HSE predicts that ZnMnRuO6 [P42nm] has a calculated direct band gap of 1.23 eV.
r²SCAN predicts that Ca2IrAuC [P4/mmm] has a ħω_p (intraband, unscreened) of 4.97 eV, a lowest unscreened intraband plasma energy over electric-field directions of 2.62 eV, an energy of the lowest-lying plasmon of 7.62 eV, an interband absorption edge of 0.59 eV, a plasmonic quality factor −ε1/ε2 at 633 nm of 0.07 and a solar absorptivity of the opaque material of 45 %.
r²SCAN predicts that Ag3Zn3Al [P63/m] has a shear modulus μ of 35.7 GPa, an E of 96.3 GPa, a lateral contraction ratio ν of 0.35, a density of 8.36 g/cc, a bulk modulus B of 105 GPa and an elastic anisotropy (universal index) of 0.05.
r²SCAN predicts that Ra2Os7O18 [P-1] has a saturation magnetic polarisation Js of 0.044 T and a spin polarization of the density of states at the Fermi level of -23 %.